| compound | case | method | remark | Ga 1s binding energy shift without final-state effects, relative to the Ga average in the defect-free film [eV] | change in the atom's initial-state Ga 1s binding energy on introducing the defect [eV] |
|---|---|---|---|---|---|
| amorphous InGaZnO4 of low density (4.75 g/cm³) | Ga atom (bonded to 4 O; 3.60 Å from the defect) at interstitial H (charge +1; as a hydroxyl; nearest metals Ga at 2.6 Å, In at 2.8 Å, Ga at 2.9 Å, Zn at 3.0 Å and Zn at 3.4 Å) | DFT (r2SCAN) | not checked against measurements; a learned potential made the glass; without the cell's charged background, about 0.2 eV higher per unit of positive charge; with the core hole its sign may differ | 0.15 | 0.09 |